compound & system & theory & remark & Eth (thermochemical, 0 K) [eV] \\
\hline
gas-phase dissociative electron attachment e⁻ + tmeda → CH2NMe2⁻ + CH2NMe2 & parent molecule: tetramethylethylenediamine & r2SCAN-D4//ωB97X-D3(BJ) & not checked against measurements & 3.06 \\
the gas-phase dissociative electron attachment e⁻ + AlH2Cl → AlH2 + Cl⁻ & - & B2GP-PLYP-D3(BJ)//ωB97X-D3(BJ) & not checked against measurements & 1.58 \\
gas-phase dissociative ionization e⁻ + SbH(NHMe)2 → Sb(NHMe)2 + H⁺ + 2 e⁻ & - & r2SCAN-D4//ωB97X-D3(BJ) & not checked against measurements & 16.24 \\
gas-phase dissociative electron attachment e⁻ + WCl5(OEt) → WCl5⁻ + OEt & - & r2SCAN-D4//ωB97X-D3(BJ) & not checked against measurements; a structure keeps a stray imaginary mode & -0.17 \\